First-principles data

| Compound | Space group | Case | Method | Remark | Result |
|---|---|---|---|---|---|
| S1 Se3 Ta4 Zr4 | No. 107 | - | rev-vdW-DF2 | - | D(E) averaged from about 0.4 eV below to about 0.4 eV above E_F 0.541 states/eV per atom |
| Co2 Fe1 Ni1 Zr8 | No. 89 | - | TM | - | D(E) averaged from about 0.4 eV below to about 0.4 eV above E_F 1.201 states/eV per atom |
| Cu2 Nb1 | No. 191 | - | HSE06 | - | D(E) averaged from about 0.4 eV below to about 0.4 eV above E_F 0.307 states/eV per atom |
| Ru3 Si2 Zr1 | No. 164 | - | LDA | - | D(E) averaged from about 0.4 eV below to about 0.4 eV above E_F 0.207 states/eV per atom; RuSi–RuZr mixing energy (Pm-3m endmembers as reference) -38.27 meV atom⁻¹ |
| Nb1 Si2 Ti2 | No. 127 | - | AM05 | - | D(E) averaged from about 0.4 eV below to about 0.4 eV above E_F 0.501 states/eV per atom |
| B1 V2 | No. 140 | - | LAK | - | D(E) averaged from about 0.4 eV below to about 0.4 eV above E_F 0.533 states/eV per atom |
| Rh1 Sc3 Zn2 | No. 123 | - | r²SCAN | - | D(E) averaged from about 0.4 eV below to about 0.4 eV above E_F 0.621 states/eV per atom |
| Au3 Nb1 | No. 166 | - | HSE06 | doubtful: it relaxed to a cell whose proportions differ from the given one's by over 8% | D(E) averaged from about 0.4 eV below to about 0.4 eV above E_F 0.978 states/eV per atom |
| As5 P1 Ta6 | No. 189 | - | r²SCAN | - | D(E) averaged from about 0.4 eV below to about 0.4 eV above E_F 0.162 states/eV per atom |
| Ca1 Ge1 Pd1 Ru1 Si1 | No. 20 | - | rMS-RPBEl | - | D(E) averaged from about 0.4 eV below to about 0.4 eV above E_F 0.382 states/eV per atom; CaPdRuGe2–CaPdRuSi2 mixing energy (I-4m2 endmembers as reference) -0.756 meV atom⁻¹ |
| Mo1 Nb2 Ru9 | No. 164 | - | HSEsol | - | D(E) averaged from about 0.4 eV below to about 0.4 eV above E_F 0.806 states/eV per atom; max. Γ phonon freq. (computed cell) 231.7 cm-1 |
| Ag1 Ge1 La1 Mg1 Si1 | No. 20 | - | r²SCAN | - | D(E) averaged from about 0.4 eV below to about 0.4 eV above E_F 0.392 states/eV per atom; max. Γ phonon freq. (computed cell) 344.6 cm-1; MgLaAgSi2–MgLaAgGe2 mixing energy (I-4m2 endmembers as reference) 2.276 meV atom⁻¹ |
| Ag2 Pb1 Se2 Te1 | No. 36 | - | r²SCAN | - | D(E) averaged from about 0.4 eV below to about 0.4 eV above E_F 0.366 states/eV per atom |
| Ge2 In1 La4 Sn1 Zn4 | No. 44 | - | optB88-vdW | - | D(E) averaged from about 0.4 eV below to about 0.4 eV above E_F 0.740 states/eV per atom |
| Ag1 Al1 Zr1 | No. 38 | - | r2SCAN+SOC | - | D(E) averaged from about 0.4 eV below to about 0.4 eV above E_F 0.607 states/eV per atom |
| C3 N1 Ti4 V4 | No. 107 | - | PBEsol | - | D(E) averaged from about 0.4 eV below to about 0.4 eV above E_F 0.693 states/eV per atom; shear modulus (VRH average) 133.1 GPa; Young's modulus (Voigt–Reuss–Hill average) 333.8 GPa; stiffness matrix element C11 450.3 GPa; stiffness matrix element C12 114.9 GPa; stiffness matrix element C13 134.2 GPa |
| Hf3ZrSb2 | C2/m | - | HSE06 | - | D(E) averaged from about 0.4 eV below to about 0.4 eV above E_F 0.479 states/eV per atom; Zr2Sb–Hf2Sb mixing energy (I4/mmm endmembers as reference) 7.049 meV atom⁻¹ |
| Li4 Pb1 Rh4 Si3 | No. 107 | - | r²SCAN | - | D(E) averaged from about 0.4 eV below to about 0.4 eV above E_F 0.217 states/eV per atom |
| Co3 Fe1 Sn8 | No. 89 | - | r²SCAN | doubtful: a missing or small moment may come from starting with too little spin, or none | D(E) averaged from about 0.4 eV below to about 0.4 eV above E_F 0.641 states/eV per atom; max. Γ phonon freq. (computed cell) 232.3 cm-1; FeSn2–CoSn2 mixing energy (I4/mcm endmembers as reference) 52.06 meV atom⁻¹ |
| SrLa3Al8 | P3m1 | - | HSEsol | - | D(E) averaged from about 0.4 eV below to about 0.4 eV above E_F 0.510 states/eV per atom |
| Cu4 La1 Lu1 Ni6 | No. 191 | - | HSE06 | - | D(E) averaged from about 0.4 eV below to about 0.4 eV above E_F 0.405 states/eV per atom; max. Γ phonon freq. (computed cell) 309.3 cm-1; LaNi3Cu2–LuNi3Cu2 mixing energy (P6/mmm endmembers as reference) 3.527 meV atom⁻¹ |
| B1 Ga1 Ti3 | No. 63 | - | optB88-vdW | - | D(E) averaged from about 0.4 eV below to about 0.4 eV above E_F 0.838 states/eV per atom |
| Al6 Mo1 Ti4 W1 | No. 12 | - | r2SCAN+D3(BJ) | - | D(E) averaged from about 0.4 eV below to about 0.4 eV above E_F 0.574 states/eV per atom; Ti2MoAl3–Ti2WAl3 mixing energy (Cmmm endmembers as reference) 0.460 meV atom⁻¹ |
| Ni1 Pt2 Te6 | No. 148 | - | r²SCAN | - | D(E) averaged from about 0.4 eV below to about 0.4 eV above E_F 0.425 states/eV per atom; shear modulus (VRH average) 23.60 GPa; Young's modulus (Voigt–Reuss–Hill average) 59.62 GPa; max. Γ phonon freq. (computed cell) 212.5 cm-1; PtTe2–NiTe2 mixing energy (P-3m1 endmembers as reference) 5.408 meV atom⁻¹; ν_H 0.263 |
| In2 K1 Pb1 Rb1 Sn1 | No. 44 | - | MS-PBEl | doubtful | D(E) averaged from about 0.4 eV below to about 0.4 eV above E_F 0.277 states/eV per atom |
| Hf5 S6 Ti1 | No. 189 | +2% (0001) biaxial strain | r2SCAN-L | - | D(E) averaged from about 0.4 eV below to about 0.4 eV above E_F 0.149 states/eV per atom; E(ε) − E(0) 10.19 meV atom⁻¹; average in-plane normal stress (+ tensile, − compressive) 5.138 GPa |
| Hg1 Mn1 Se1 Te1 | No. 156 | - | r²SCAN | not the ground state | D(E) averaged from about 0.4 eV below to about 0.4 eV above E_F 0.039 states/eV per atom; spin polarisation near the Fermi level 53.28 %; largest local spin magnetic moment μ_spin 4.483 μB |
| MgSn2O3 | Pmm2 | on the lattice of MgZn2O3 | r²SCAN | - | D(E) averaged from about 0.4 eV below to about 0.4 eV above E_F 0.175 states/eV per atom |
| Pd3 Pt6 Sc1 Y2 | No. 12 | - | r2SCAN+SOC | - | D(E) averaged from about 0.4 eV below to about 0.4 eV above E_F 0.664 states/eV per atom; YPt2Pd–ScPt2Pd mixing energy (P4/mmm endmembers as reference) 9.630 meV atom⁻¹ |
| W3Rh5 | Amm2 | - | HISS+SOC | - | D(E) averaged from about 0.4 eV below to about 0.4 eV above E_F 0.499 states/eV per atom |
| Ba1 O3 Ta1 | No. 221 | - | r²SCAN | - | D(E) averaged from about 0.4 eV below to about 0.4 eV above E_F 0.235 states/eV per atom |
| Ba1 Ca3 Ge4 Zn4 | No. 12 | - | HSE06 | - | D(E) averaged from about 0.4 eV below to about 0.4 eV above E_F 0.141 states/eV per atom |